Task: estimate the PBEsol result for Ag on the Ca site in CaSnO₃ (calcium tin oxide) (R-3) (1 in every 8 substituted).
Answer: net spin magnetisation per cell 1 Bohr magnetons and highest spin magnetic moment among all atomic sites 0.384 Bohr magnetons

Q: What does r²SCAN+D3(BJ) give for Re on the Sn site in Ca₂SnO₄ (calcium orthostannate) (Pbam) (1 in every 4 substituted)?
A: The theoretical maximum bandgap in the neighbourhood of the Fermi energy is 1.512 eV and the theoretical gap between the highest occupied and lowest unoccupied levels is 0.849 eV.
In experiments on undoped Ca2SnO4 (Pbam), the band gap is 5.05 eV.

Task: estimate the r²SCAN result for the (100) surface of Pd6ZnSi (I4/mmm) (4.0 Å film).
Answer: work function 4.91 eV

Q: What does SCAN+rVV10 give for the (11-20) surface of SrSnTeO6 (P312) (5.3 Å film)?
A: The ionization energy is 6.45 eV.

Q: What does MS-B86bl give for Ti on the Zr site (site 1 of 2) in ZrPdAs (P6₃/mmc) (1 in every 16 substituted) (remark: doubtful: the moment doesn't fit the electron count, so bands are partly filled on this k-mesh)?
A: The net spin magnetisation per cell is 0.547 Bohr magnetons and the highest spin magnetic moment among all atomic sites is 0.765 Bohr magnetons.

Task: estimate the HSE06 result for Cs₂MnF₅ (P4/mmm) (remark: not the ground state).
Answer: a 6.467 Å and lattice parameter c 4.284 Å
Experimentally, Cs2MnF5 (P4/mmm) has a = 6.42, c = 4.229 Å (298 K, X-ray diffraction).

Q: What does PBEsol give for luzonite Cu₃AsS₄?
A: The electronic density of states near the Fermi level (within about 0.4 eV) is 0.274 states/eV per atom.

Q: What does HSE06 give for CoCu₇ (010) (P2₁/m) (6.2 Å thick film)?
A: The theoretical Eg is 0.00 eV.

Q: What does HSE06 give for InGa₂Sn (100) (P4/nmm) (7.4 Å thick film)?
A: The theoretical Eg is 0.00 eV.

Q: What does PET-MAD-S 1.6 (machine-learned potential) give for neutral interstitial Nb in ordered Ta₀.₅Nb₀.₅C (P31m) (36-atom supercell, elemental reference states)?
A: The energy of formation is 2.73 eV.

Task: estimate the r²SCAN+SOC result for the (100) surface of Y2Pt2In (P4/mbm) (3.8 Å film).
Answer: work function 2.68 eV

Q: What does HSE06 give for BaCdBiF (100) (P4/nmm) (6.9 Å thick film)?
A: The ionization energy is 3.13 eV.

Q: What does WC give for Pb on the In site in InGaSSe (P2/m) (1 in every 8 substituted) (remark: doubtful: it includes the strain energy of another functional's geometry)?
A: The substitution energy E_sub is 0.94 eV.

Task: estimate the r²SCAN+SOC result for NbW₂Mo₄ (110) (Fmmm) (6.4 Å thick film) (remark: doubtful: it includes the strain energy of another functional's geometry).
Answer: γ_surf 3.42 J m⁻²

Q: What does HSE06+D3(BJ) give for a 2D sheet of PuBr₃ (plutonium tribromide) (Cmcm) (layer number N = 1)?
A: The highest spin magnetic moment among all atomic sites is 4.811 Bohr magnetons.

Task: estimate the HSE06 result for a film with its surfaces parallel to the (10-10) planes of TiTaAl (~8 Å thick, outermost Al replaced by Cd).
Answer: electronic density of states near the Fermi level (within about 0.2 eV) 0.709 states/eV per atom

Task: estimate the optB88-vdW result for Ti₃Mo (110) (Imma) (4.5 Å thick film).
Answer: electronic density of states near the Fermi level (within about 0.2 eV) 1.361 states/eV per atom

Task: estimate the HSE06 result for YPo (10-10) (Fm-3m) (7.6 Å thick film) (remark: doubtful: it includes the strain energy of another functional's geometry).
Answer: γ_surf 0.57 J m⁻²

Task: estimate the LDA (VWN) result for HfPd₂Au (110) (P4/mmm) (12.1 Å thick film).
Answer: electronic density of states near the Fermi level (within about 0.2 eV) 0.413 states/eV per atom

Q: What does BLYP give for Pb₄Sn₃S₂Te₅ (P1)?
A: The theoretical maximum bandgap in the neighbourhood of the Fermi energy is 0.359 eV and the theoretical gap between the highest occupied and lowest unoccupied levels is 0.359 eV.

Q: What does r²SCAN give for BaP₁₀ (Cmc2₁)?
A: The a is 6.485 Å, the lattice constant b is 12.86 Å and the lattice parameter c is 12.12 Å.

Q: What does rev-vdW-DF2 give for a sheet of MgGeO3 (P21/m) (1 layer)?
A: The ionization energy is 8.20 eV.

Task: estimate the HSE06 result for Sb on the Si site (site 3 of 3) in Nb₅Si₃ (pentaniobium trisilicide) (Fmmm) (1 in every 12 substituted).
Answer: electronic density of states near the Fermi level (within about 0.4 eV) 0.356 states/eV per atom

Task: estimate the PBEsol result for the (001) surface of Ag3In (Pmmn) (15.3 Å film).
Answer: electronic density of states near the Fermi level (within about 0.2 eV) 0.265 states/eV per atom

Q: What does HSE06 give for MgLaRhSi₂ (100) (I-4m2) (4.1 Å thick film) (remark: doubtful: it includes the strain energy of another functional's geometry)?
A: The γ_surf is 1.27 J m⁻².

Task: estimate the PET-MAD-S 1.6 (machine-learned potential) result for PdAu₂In₆ (Immm).
Answer: volume 23.1 Å^3/atom

Task: estimate the r²SCAN result for PtPdTe₄ (110) (C2/m) (11.9 Å thick film).
Answer: average nearest-neighbor distance 2.624 Å, film thickness t from the outermost nuclear positions 11.50 Å and minimum distance between any two atoms 2.562 Å

Task: estimate the vdW-DF result for a neutral C-site vacancy (2-fold site) in CaC₄O₄ (calcium squarate) (I4₁/amd) (supercell size: 36 atoms).
Answer: net spin magnetisation per cell 2 Bohr magnetons and highest spin magnetic moment among all atomic sites 1.184 Bohr magnetons

Q: What does PBEsol give for a neutral Sc-site vacancy in Sc₂CuAl (P4/mmm) (supercell size: 32 atoms)?
A: The electronic density of states near the Fermi level (within about 0.4 eV) is 0.735 states/eV per atom.

Task: estimate the r²SCAN+SOC result for V₅Mo₇ (100) (C2/m) (19.4 Å thick film).
Answer: work function 4.63 eV

Q: What does r²SCAN+SOC give for In on the Bi site (6-fold site) in laitakarite (Bi₄Se₃) (1 in every 16 substituted) (remark: doubtful: it includes the strain energy of another functional's geometry)?
A: The substitution energy E_sub is -0.58 eV.

Task: estimate the HSE06+D3(BJ) result for I substituting for Se (site 1 of 4) in TaMoS2Se2 (P3m1) (1 in 12) (remark: doubtful: it includes the strain energy of another functional's geometry).
Answer: substitution energy E_sub 1.11 eV